Simulation summary

Calculations on an O atom (neighbours Ga at 2.01 Å (which has 5 O), In at 2.11 Å (5 O), In at 2.17 Å (6 O); 2.05 Å from the defect) at an O vacancy (charge +2; the missing O was bonded to 3 In and 1 Ga; nearest metals In at 2.0 Å, In at 2.2 Å, Ga at 2.8 Å, In at 2.8 Å and In at 3.5 Å) in amorphous InGaZnO$_{4}$ cooled from the melt at 270 K/ps with r2SCAN meta-GGA (remark: not checked against measurements; a learned potential made the glass; the structure isn't a minimum in HSE06; includes a lasting rearrangement of the glass; without the cell's charged background, about 0.2 eV higher per unit of positive charge; with the core hole its sign may differ) yield an initial-state oxygen 1s core-electron binding energy minus its mean value in the film without defects of -0.02 eV and an initial-state chemical shift of the O 1s XPS binding energy from the same atom's defect-free value of 0.73 eV.